Calculated properties

* TiN(001)/monoclinic HfO2(010)/TiN(001) capacitor with excess oxygen (7.5 atoms/nm²), O atom (bonded to 1 H at 1.01 Å, 1 Ti at 2.05 Å and 2 Hf at 2.33 to 2.34 Å; bonded to the added H; 2.2 Å into the monoclinic HfO2(010) from the electrode's outer plane) at H on O's site (2.0 Å into the monoclinic HfO2(010) from the electrode's outer plane) in a stack: LAK ΔSCF on r2SCAN geometries (remark: atoms' shifts narrowly missed their lab check; one small model of the interface; includes a wider rearrangement of the stack; atoms move off their sites) O 1s chemical shift relative to the same atom in the absence of the defect 1.57 eV
* amorphous In-Zn oxide (In:Zn = 2:1), O atom (of a hydroxyl; neighbours In at 2.21 Å (which has 6 O), In at 2.23 Å (5 O); H at 0.986 Å; 0.99 Å from the defect) at an O vacancy holding two H (charge +2; as one H on metal and a hydroxyl; the missing O was bonded to 4 In; nearest metals In at 1.9 Å, In at 2.0 Å, In at 2.4 Å, In at 2.6 Å and In at 3.3 Å): HSE06 ΔSCF on r2SCAN geometries (remark: a learned potential made the glass; includes a lasting rearrangement of the glass; without the cell's charged background, about 0.2 eV higher per unit of positive charge) O 1s core-level binding energy shift relative to the O average in the defect-free film 1.27 eV
* amorphous indium gallium zinc oxide with an atomic ratio of In:Ga:Zn = 4:1:1, O atom (neighbours Ga at 1.85 Å (which has 4 O), In at 2.06 Å (5 O), In at 2.14 Å (5 O); 2.33 Å from the defect) at an O vacancy (charge +2; the missing O was bonded to 2 In and 1 Ga; nearest metals In at 2.5 Å, Ga at 2.6 Å, In at 2.6 Å, In at 3.2 Å and In at 3.5 Å): LAK ΔSCF on r2SCAN geometries (remark: not checked against measurements; a learned potential made the glass; without the cell's charged background, about 0.2 eV higher per unit of positive charge) O 1s core-level binding energy shift relative to the O average in the defect-free film 0.79 eV
* hydroxylated anatase TiO2(001) surface (4.7 terminal OH/nm²), O atom (in C6H18N3O3Ti; bonded to O and C, and to Ti of the surface) of the adsorbed product of the step O-Ti(NMe2)3* + O3 → O-Ti(NMe2)2(NMeCH2-OOOH)* (earlier: Ti(NMe2)4 binds at O-H and loses NMe2 as HNMe2), coverage 0.78 per nm²: PBEsol ΔSCF on r2SCAN+rVV10 geometries (remark: not checked against measurements; the real surface's full reconstruction is left out; the product may have lower forms; less sure, as electrons probably drifted into a level that the hole pulls down) BE(O 1s) − BE(O 1s, O bonded to O in O3 gas) -3.11 eV
* SiO2 on the {0001} faces of 4H-SiC, O atom (bonded to 2 Si at 1.61 to 1.62 Å with an angle of 156°; 3.1 Å from the defect's centre; 2.0 Å into the amorphous SiO2 from the interface at the C face (000-1) of 4H-SiC) at a C dangling bond (backed by three Si) with P in place of the C (charge 0; 0.3 Å into the 4H-SiC from the interface at the C face (000-1) of 4H-SiC) in a stack: HSE06 ΔSCF (remark: atoms' shifts narrowly missed their lab check; one small model of the interface) O 1s BE shift (reference: mean peak position inside the amorphous SiO2, defect absent) -0.40 eV
* amorphous SiO2 on amorphous InGaZnO4 (model 2), O atom (bonded to 1 Zn at 1.90 Å, 1 Mg at 1.96 Å and 1 In at 2.07 Å; bonded to the added Mg; 2.1 Å into the amorphous InGaZnO4 from the interface) at Mg on Ga's site with added H (charge 0; 3.3 Å into the amorphous InGaZnO4 from the interface) in a stack: PBEsol ΔSCF on HSE06 geometries (remark: atoms' shifts narrowly missed their lab check; one small model of the interface) O 1s chemical shift relative to the same atom in the absence of the defect -0.59 eV, O 1s binding-energy shift excluding final-state screening, vs. the same atom with no defect -0.59 eV, O 1s chemical shift due to final-state effects, relative to the same atom in the defect-free system 0.00 eV
* amorphous Ga-Zn oxide (Ga:Zn = 1:1), O atom (of a hydroxyl; neighbours Zn at 1.96 Å (which has 5 O), Zn at 2.08 Å (4 O); H at 0.970 Å; 0.97 Å from the defect) at interstitial H (charge -1; as a hydroxyl; nearest metals Ga at 2.5 Å, Zn at 2.6 Å, Zn at 2.8 Å, Zn at 2.8 Å and Ga at 3.1 Å): r2SCAN ΔSCF (remark: a learned potential made the glass; metals trap two of the electrons; includes a lasting rearrangement of the glass; without the cell's charged background, about 0.2 eV higher per unit of positive charge) O 1s core-level binding energy shift relative to the O average in the defect-free film 0.03 eV
* amorphous Al2O3 with 7.2 OH per nm², O atom (bonded to C and Si; accepting an H bond from O) of intact adsorbed SiPh(OMe)3, coverage 0.45 per nm²: HSE06 ΔSCF on r2SCAN+rVV10 geometries (remark: not checked against measurements; one small patch, and a learned potential made the glass; the surface is metastable, as it has a lower form) core-level O 1s binding-energy shift (relative to O bonded to C and Si in gaseous SiPh(OMe)3) 0.42 eV
* amorphous indium gallium zinc oxide with an atomic ratio of In:Ga:Zn = 1:1:2, random atom, defect-free: HSE06 ΔSCF on r2SCAN geometries (remark: not checked against measurements; a learned potential made the glass) O 1s XPS binding energy shift from the oxygen average of the defect-free film, mean of the 3 sites coordinated to 1 Ga and 3 Zn -0.03 eV, mean O 1s core-level binding-energy shift over the 5 sites bonded to 2 In, 1 Ga and 1 Zn (relative to the O mean in the defect-free film) 0.01 eV, O 1s XPS binding energy shift from the oxygen average of the defect-free film, mean of the 6 sites coordinated to 2 In and 2 Zn -0.09 eV, O 1s XPS binding energy shift from the oxygen average of the defect-free film, mean of the 3 sites coordinated to 3 In and 1 Zn -0.17 eV, mean O 1s core-level binding-energy shift over the 6 sites bonded to 1 In, 1 Ga and 2 Zn (relative to the O mean in the defect-free film) 0.04 eV
* amorphous ternary oxide containing indium and zinc in a mole ratio of 1 to 5, O atom (neighbours Zn at 1.98 Å (which has 4 O), Zn at 2.05 Å (4 O), Zn at 2.05 Å (4 O), In at 2.22 Å (5 O); 2.46 Å from the defect) at an O vacancy (charge +2; the missing O was bonded to 1 In and 3 Zn; nearest metals Zn at 2.2 Å, In at 2.3 Å, Zn at 2.3 Å, Zn at 2.5 Å and Zn at 3.3 Å): LAK ΔSCF on r2SCAN geometries (remark: not checked against measurements; a learned potential made the glass; without the cell's charged background, about 0.2 eV higher per unit of positive charge) O 1s core-level binding energy shift relative to the O average in the defect-free film 0.38 eV
* amorphous Al2O3 capacitor with TiN(001) electrodes and 5.2 excess O atoms per nm², O atom (bonded to 3 Al at 1.73 to 1.90 Å; 2.8 Å from the defect's centre; 3.5 Å into the amorphous Al2O3 from the electrode's outer plane) at interstitial O (1.7 Å into the amorphous Al2O3 from the electrode's outer plane) in a stack: LAK ΔSCF on r2SCAN geometries (remark: atoms' shifts narrowly missed their lab check; one small model of the interface; the stack has a lower, rebuilt form; includes a wider rearrangement of the stack; atoms move off their sites; the shift's zero is unsure by a few tenths of an eV) O 1s core-level shift relative to the mean binding energy 3 to 5.5 Å from the metal in defect-free amorphous Al2O3 -0.25 eV
* HfO2 on Si(001) with an interfacial SiO2 layer, O atom (bonded to 2 Hf at 1.95 to 2.06 Å with an angle of 107°; 2.0 Å from the defect's centre; 3.1 Å into the amorphous HfO2 from the SiO2/HfO2 interface nearest the channel's upper face) at an O vacancy (charge +2; 4.5 Å into the amorphous HfO2 from the SiO2/HfO2 interface nearest the channel's upper face) in a stack: r2SCAN ΔSCF on HSE06 geometries (remark: atoms' shifts narrowly missed their lab check; one small model of the interface; includes a wider rearrangement of the stack; a final state kept from drawing electrons into an empty level; includes this model's interface dipole) EB(O 1s) − mean EB(O 1s, interior of defect-free a-SiO2 on the upper channel face) -2.16 eV
* amorphous Ga-Zn oxide (Ga:Zn = 2:1), O atom (neighbours Ga at 1.90 Å (which has 4 O), Ga at 1.91 Å (4 O), Zn at 1.97 Å (4 O), Zn at 2.14 Å (5 O)), defect-free, quenched sample 6: r2SCAN ΔSCF (remark: not checked against measurements; a learned potential made the glass) O 1s core-level binding energy shift relative to the O average in the defect-free film 0.74 eV
* amorphous In-Ga-Zn oxide (In:Ga:Zn = 4:2:3), O atom (neighbours Ga at 1.81 Å (which has 3 O), Ga at 1.84 Å (4 O), Zn at 1.98 Å (4 O); 2.88 Å from the defect) at an O vacancy holding one H (charge -1; as H on metal; the missing O was bonded to 2 In and 1 Ga; nearest metals In at 1.8 Å, In at 1.8 Å, Ga at 2.1 Å, In at 3.1 Å and Ga at 3.2 Å): HSE06 ΔSCF on r2SCAN geometries (remark: not checked against measurements; a learned potential made the glass; it may ionize in a larger cell; metals trap two of the electrons, and in HSE06 such forms are almost never as stable as charge +1; without the cell's charged background, about 0.2 eV higher per unit of positive charge) O 1s core-level binding energy shift relative to the O average in the defect-free film 0.38 eV
* 4H-SiC(0001) with an overlayer of Al2O3, O atom (bonded to 4 Al at 1.84 to 2.20 Å; 4.3 Å from the defect's centre; 3.1 Å into the amorphous Al2O3 from the interface at the Si face (0001) of 4H-SiC) at an O vacancy (charge +2; 5.3 Å into the amorphous Al2O3 from the interface at the C face (000-1) of 4H-SiC) in a stack: HSE06 ΔSCF (remark: atoms' shifts narrowly missed their lab check; one small model of the interface; includes a wider rearrangement of the stack; not converged with the cell's size) O 1s chemical shift relative to the same atom in the absence of the defect 1.60 eV
* bixbyite indium sesquioxide, (Zn_{In} + Al_{In}) complex, charge -1, on the In site with 6 O at 2.18 Å and the In site with 6 O at 2.13 to 2.23 Å, atom: O with 1 Al at 1.92 Å, 2 In at 2.12 to 2.19 Å and 1 Zn at 2.35 Å, 1.9 Å from the defect: PBEsol ΔSCF on r2SCAN geometries (remark: such values missed their lab check) O 1s BE shift vs. pristine crystal -0.80 eV
* amorphous Ga-Zn oxide (Ga:Zn = 1:2), O atom (neighbours Ga at 1.89 Å (which has 3 O), Zn at 1.91 Å (4 O), Zn at 2.01 Å (4 O); 3.41 Å from the defect) at an O vacancy holding one H (charge -1; as H on metal; the missing O was bonded to 1 Ga and 3 Zn; nearest metals Ga at 1.7 Å, Zn at 1.9 Å, Zn at 2.1 Å, Zn at 2.3 Å and Ga at 3.5 Å): LAK ΔSCF on r2SCAN geometries (remark: not checked against measurements; a learned potential made the glass; metals trap two of the electrons, and in HSE06 such forms are almost never as stable as charge +1; without the cell's charged background, about 0.2 eV higher per unit of positive charge) O 1s core-level binding energy shift relative to the O average in the defect-free film -0.77 eV
* C-type yttrium(III) oxide, (Zr_{Y} + F_{O}) complex, charge -2, on the Y site with 6 O at 2.25 to 2.33 Å, atom: O with 1 Zr at 2.11 Å and 3 Y at 2.22 to 2.33 Å, 2.1 Å from the defect: PBEsol ΔSCF on r2SCAN geometries (remark: such values missed their lab check; the ground state's spin is unsure) O 1s BE shift vs. pristine crystal -0.31 eV
* amorphous SiO2 capped with amorphous HfO2, O atom (bonded to 1 H at 0.98 Å, 1 Si at 1.66 Å and 1 Hf at 2.35 Å; bonded to the added H; 0.7 Å into the amorphous SiO2 from the interface) at interstitial H (charge +1; 0.9 Å into the amorphous SiO2 from the interface) in a stack: r2SCAN ΔSCF on HSE06 geometries (remark: atoms' shifts narrowly missed their lab check; one small model of the interface; includes this model's interface dipole) O 1s BE shift (reference: mean peak position inside the amorphous HfO2, defect absent) 3.12 eV
* bare Ru(0001), O atom (bonded to C and Hf) of intact adsorbed Hf(OEt)4, coverage 0.63 per nm²: RPBE ΔSCF on r2SCAN+rVV10 geometries (remark: not checked against measurements) core-level O 1s binding-energy shift (relative to O bonded to C and Hf in gaseous Hf(OEt)4, a mean over 4 such atoms, after adding the adsorbate-free surface's work function) -0.51 eV
* amorphous In-Ga-Zn oxide (In:Ga:Zn = 2:1:3), O atom (neighbours Zn at 1.85 Å (which has 4 O), Zn at 1.94 Å (5 O), In at 2.16 Å (4 O); 3.3 Å from the defect) at an O vacancy holding one H (charge -1; as H on metal; the missing O was bonded to 3 In; nearest metals In at 2.1 Å, In at 2.6 Å, In at 2.6 Å, Ga at 2.6 Å and Ga at 3.1 Å): LAK ΔSCF on r2SCAN geometries (remark: not checked against measurements; a learned potential made the glass; the structure isn't a minimum in HSE06; it may ionize in a larger cell; metals trap two of the electrons, and in HSE06 such forms are almost never as stable as charge +1; without the cell's charged background, about 0.2 eV higher per unit of positive charge) O 1s core-level binding energy shift relative to the O average in the defect-free film -0.86 eV
* amorphous indium gallium zinc oxide with an atomic ratio of In:Ga:Zn = 1:3:6, O atom (of a hydroxyl; neighbours Zn at 1.96 Å (which has 4 O), Zn at 2.00 Å (4 O), Zn at 2.21 Å (4 O); H at 0.979 Å; 0.98 Å from the defect) at interstitial H (charge +1; as a hydroxyl; nearest metals Zn at 2.4 Å, Zn at 2.4 Å, Zn at 2.6 Å, Ga at 2.8 Å and Zn at 2.8 Å): HSE06 ΔSCF on r2SCAN geometries (remark: a learned potential made the glass; includes a lasting rearrangement of the glass; without the cell's charged background, about 0.2 eV higher per unit of positive charge) O 1s core-level binding energy shift relative to the O average in the defect-free film 1.86 eV
* SiO2 on strained Si0.75Ge0.25(110) lattice-matched in plane to Si, O atom (bonded to 1 B at 1.35 Å and 1 Si at 1.60 Å with an angle of 151°; bonded to the added B; 4.2 Å into the amorphous SiO2 from the interface) at a Si dangling bond (backed by three O) with B in place of the Si (charge 0; 4.1 Å into the amorphous SiO2 from the interface) in a stack: HSE06 ΔSCF (remark: atoms' shifts narrowly missed their lab check; one small model of the interface) O 1s chemical shift relative to the same atom in the absence of the defect 0.26 eV
* amorphous indium gallium zinc oxide with an atomic ratio of In:Ga:Zn = 3:2:1, O atom (of a hydroxyl; neighbours Ga at 1.91 Å (which has 4 O), In at 2.34 Å (6 O); H at 0.972 Å; 0.97 Å from the defect) at an O vacancy holding two H (charge +2; as one H on metal and a hydroxyl; the missing O was bonded to 2 In and 1 Ga; nearest metals In at 2.0 Å, In at 2.1 Å, Ga at 2.8 Å, Ga at 3.0 Å and Ga at 3.4 Å): LAK ΔSCF on r2SCAN geometries (remark: a learned potential made the glass; without the cell's charged background, about 0.2 eV higher per unit of positive charge) O 1s core-level binding energy shift relative to the O average in the defect-free film 2.15 eV
* clean (10-10) surface of GaN, O atom (bonded to H and C; donating an H bond to N) of intact adsorbed HCOOH, coverage 1.01 per nm²: HSE06 ΔSCF on r2SCAN+rVV10 geometries (remark: not checked against measurements; at best metastable, as a reacted form is lower) O 1s binding energy shift relative to O bonded to H and C in gas-phase HCOOH -3.93 eV
* α-cristobalite SiO2(101) with 4.9 Q³ silanols/nm², O atom (in C4H10O2Sb; bonded to C and Sb; accepting an H bond from O) of the adsorbed product of the step O-H* + Sb(OEt)3 → O-Sb(OEt)2* + EtOH, coverage 0.61 per nm²: r2SCAN ΔSCF on r2SCAN+rVV10 geometries (remark: not checked against measurements; the product may have lower forms; less sure, as electrons probably drifted into a level that the hole pulls down) core-level O 1s binding-energy shift (relative to O bonded to C and Sb in gaseous Sb(OEt)3) 0.23 eV, final-state (screening) part of the O 1s shift (relative to O bonded to C and Sb in gaseous Sb(OEt)3) -0.63 eV
* amorphous InGaZnO4 capped with amorphous Al2O3, O atom (bonded to 3 Al at 1.78 to 1.89 Å; 2.9 Å from the defect's centre; 5.3 Å into the amorphous Al2O3 from the other interface) at an O vacancy with added Cl (charge +1; 5.2 Å into the amorphous Al2O3 from the interface) in a stack: PBEsol ΔSCF on HSE06 geometries (remark: atoms' shifts narrowly missed their lab check; one small model of the interface) O 1s chemical shift relative to the same atom in the absence of the defect 0.66 eV, O 1s binding-energy shift excluding final-state screening, vs. the same atom with no defect 0.79 eV, O 1s chemical shift due to final-state effects, relative to the same atom in the defect-free system -0.13 eV
* amorphous ternary oxide containing indium and gallium in a mole ratio of 1 to 5, O atom (neighbours Ga at 1.88 Å (which has 3 O), Ga at 1.91 Å (5 O), In at 2.03 Å (6 O); 3.67 Å from the defect) at an O vacancy holding one H (charge -1; as H on metal; the missing O was bonded to 3 Ga; nearest metals Ga at 1.4 Å, Ga at 1.9 Å, Ga at 2.0 Å, Ga at 3.2 Å and Ga at 3.5 Å): HSE06 ΔSCF on r2SCAN geometries (remark: not checked against measurements; a learned potential made the glass; metals trap two of the electrons, and in HSE06 such forms are almost never as stable as charge +1; without the cell's charged background, about 0.2 eV higher per unit of positive charge) O 1s core-level binding energy shift relative to the O average in the defect-free film -0.50 eV
* amorphous ternary oxide containing gallium and zinc in a mole ratio of 5 to 1, O atom (neighbours Ga at 1.82 Å (which has 4 O), Ga at 1.86 Å (3 O), Zn at 1.95 Å (3 O); 2.93 Å from the defect) at an O vacancy (charge 0; the missing O was bonded to 3 Ga; nearest metals Ga at 1.4 Å, Ga at 1.6 Å, Ga at 2.6 Å, Ga at 3.3 Å and Ga at 3.3 Å): HSE06 ΔSCF on r2SCAN geometries (remark: not checked against measurements; a learned potential made the glass; includes a lasting rearrangement of the glass) O 1s core-level binding energy shift relative to the O average in the defect-free film -0.20 eV
* amorphous In2O3 capped with amorphous HfO2, O atom (bonded to 1 H at 1.02 Å and 3 In at 2.17 to 2.26 Å; bonded to the added H; 3.4 Å into the amorphous In2O3 from the interface) at an O vacancy with added 2 H (charge +4; 5.2 Å into the amorphous In2O3 from the interface) in a stack: HSE06 ΔSCF (remark: atoms' shifts narrowly missed their lab check; one small model of the interface; includes a wider rearrangement of the stack; an unsure alignment; the passivant doesn't stay bonded at the defect) O 1s chemical shift relative to the same atom in the absence of the defect 2.11 eV
* a-SiO2 on monolayer MoS2, O atom (bonded to 2 Si at 1.62 Å with an angle of 129°; 5.3 Å from the defect's centre; 6.3 Å into the amorphous SiO2 from the interface) at an O vacancy (charge 0; 2.7 Å into the amorphous SiO2 from the interface) in a stack: HSE06 ΔSCF on HSE06+D3(BJ) geometries (remark: atoms' shifts narrowly missed their lab check; one small model of the interface) O 1s chemical shift relative to the same atom in the absence of the defect 0.01 eV
* amorphous InGa3Zn2O8 capped with amorphous Al2O3, O atom (bonded to 3 Al at 1.77 to 1.87 Å; 2.4 Å from the defect's centre; 5.3 Å into the amorphous Al2O3 from the other interface) at an O vacancy (charge 0; 5.2 Å into the amorphous Al2O3 from the interface) in a stack: r2SCAN ΔSCF on HSE06 geometries (remark: atoms' shifts narrowly missed their lab check; one small model of the interface) O 1s chemical shift relative to the same atom in the absence of the defect -0.04 eV